Computed values

## SiO₂(101) (α-cristobalite, 4.9 single silanols/nm²), band of the O-H stretch of hydrogen-bonded OH2 bonded to La (one mode per cell) at the reacting site after the step La-O-H* + Hf(NMe2)4 → La-O-Hf(NMe2)3* + HNMe2 (earlier: LaCp3 binds at O-H and loses Cp as CpH, then H2O replaces the grafted group's Cp with OH, releasing CpH (twice)), cell area 1.6 nm²
PBEsol results
remark: not checked against measurements; another conformer than in r2SCAN+rVV10; other bonds also changed, which the equation doesn't show; the product may have lower forms
integrated IR absorption intensity per cell, polarised along the surface normal: 360 km/mol

## parallel BN bilayer along the Ab Bc → Ab Ca sliding path, under -4% biaxial strain, stacking listed bottom to top, anions in uppercase
rev-vdW-DF2 results
remark: not checked against measurements
max. interlayer shear stress: 250 MPa

## wurtzite beryllia, Sb incorporated on the Be sublattice (Sb_Be), charge state +3
r2SCAN results
remark: its structure depends on the supercell's size
Sb off-site displacement Δr: 0.21 angstrom

## 4H-carborundum, C-F pair (C_Si–Fᵢ), at a hexagonal (h) Si lattice site, total spin moment 0 μB in the +1 charge state and 1 μB in the 0 charge state
HSE06 + one-dimensional multiphonon theory results
remark: one charge is never the lowest (negative U); other routes probably dominate; such values missed their lab check badly, and real capture can be far faster
direct nonradiative multiphonon hole capture cross section at T = 150 K, initial charge state 0: 4.4e-20 cm²
direct nonradiative multiphonon hole capture cross section at T = 450 K, initial charge state 0: 1.4e-19 cm²
hole trapping coefficient at room temperature via direct multiphonon emission, trap charge state 0 prior to capture: 5.5e-13 cm³/s
E_a of the hole-capture cross-section σ_p(T) around 300 K (initial charge state q = 0): 0.04 eV

## bare zinc-blende ZnS(110), etch step SOCl2(g) → Cl (on 1 Zn) + SOCl (on 1 S) (SOCl2 breaking its S-Cl bond), 1.22 nm² cell
HSE06-D3(BJ)//r²SCAN+rVV10 results
remark: not checked against measurements; the saddle may be that of another motion
activation energy from the adsorbed state: 0.33 eV
relative energy of the transition state, with the separated reactants as zero: -0.45 eV
reverse activation energy: 0.10 eV
overall energy barrier (largest energy rise from any state to any later state): 0.33 eV

## one F atom replacing one O atom in amorphous In-Ga-Zn oxide (In:Ga:Zn atomic ratio 1:3:2)
HSE06 results
remark: a learned potential made the glass; not checked against measurements; the sites that gave a value needn't be typical
site-to-site standard deviation of the oxygen vacancy filling energy (from ½F₂, charge 0 → +1, E_F at the conduction band minimum): 0.35 eV

## third transition state in the aqueous cleavage of the Si-N bond of SiF2-NH in the ring SiF2NH(SiH2NH)3 (a cluster model of silicon nitride) by acid hydrolysis with H3O⁺, 3 further explicit waters, etchant at 1 mol/L, associative path; at this point: Si-N breaks
B3LYP-D4/C-PCM results
Si(central)–N(leaving) bond length: 2.473 angstrom
abs(ν_imag): 140 cm⁻¹

## reaction Al(CH3CH(CH2)CH3)3Br* + ZrBr3* → Al(CH3CH(CH2)CH3)2Br* + Zr(CH3CH(CH2)CH3)Br3* on Al-terminated D023-ZrAl3(110)
optB88-vdW//rev-vdW-DF2 results
remark: this method puts whole depositions too far uphill
energy change of the surface reaction, each species adsorbed on its own: -0.73 eV